Computed values

## NbTi₃Se₈ (niobium titanium selenide) (space group #115), at 1 gigapascals
GGA-PBEsol results
net magnetic moment: 0.1 μB/atom

## SnMoS₄ (tin molybdenum sulfide), two-dimensional (2D) nanosheet
GGA-PBE results
remark: doubtful: the gap is so narrow that the bands may be inverted
hole mass (harmonic mean over directions): 0.544 m_e

## titanium(IV) telluride (TiTe₂), two-dimensional (2D) nanosheet
revPBE results
density of states within about 0.2 eV of the Fermi level: 0.464 states/eV per atom
mean in-plane Young's modulus of the sheet: 40.08 N/m

## Sn₂SbAuTe₅ (space group #156)
SCAN results
remark: doubtful: it includes the strain energy of another functional's geometry
formation energy: -0.1 eV/atom

## ferroelectric orthorhombic zirconium oxide, under biaxial strain of -1.5% in the (001) plane, other dimensions fixed
CHGNet 0.3.0 (machine-learned potential) results
energy relative to the unstrained cell: 6.941 meV/atom
mean in-plane stress, positive in tension: -6.730 GPa

## BaSrZr₂O₆ (barium strontium zirconium oxide) (space group #225), at 4 gigapascals
GGA-PBEsol results
calculated smallest direct gap: 3.281 eV

## Ru-Cu-Al compound Ru₂Cu₃Al₅ (space group #123)
r²SCAN results
volume: 13 Å³/atom

## Ni₂NBr (space group #115)
PET-OMAD-S (machine-learned potential) results
elastic constant C11: 44.58 GPa
elastic constant C12: 163.3 GPa
elastic constant C13: 69.01 GPa
elastic constant C33: 170.0 GPa
elastic constant C44: 16.84 GPa